- wurtzite GaN (space group P63mc), P on N's site next to interstitial F, charge 0, spin 1/2, about Cs symmetry, nucleus: Ga with 4 N at 1.96 to 1.98 Å, 3.18 Å from the atom with the most spin: PBEsol on HSE06 geometries (remark: this charge is never the stable one) ⁶⁹Ga quadrupole coupling constant -5.63 MHz, site spin magnetisation (Voronoi-cell integration) 0.001 electrons